| crystal | space group | case | theory | result | observed |
|---|---|---|---|---|---|
| Co5Al3 | P3m1, No. 156 | - | PBEsol+DMFT | highest long-lived on-site d-electron moment in the paramagnetic (PM) phase 0.917 Bohr magnetons; largest equal-time local magnetic moment of any d shell 1.668 Bohr magnetons; quasiparticle mass enhancement 1/Z 2.124 | - |
| zinc-blende BeS | F-43m | -1% biaxial strain in the (001) plane | RS-DDH | calculated electronic band gap 4.25 eV | unstrained BeS (F-43m): band gap 5.5 eV |
| HfZrB2 | P4/mmm | - | r2SCAN | mean atomic volume 14.4 A^3/atom | - |
| ruthenium disulfide | P63/mmc, No. 194 | - | LDA | DOS near E_F (about ±0.2 eV) 0.965 states/eV per atom | - |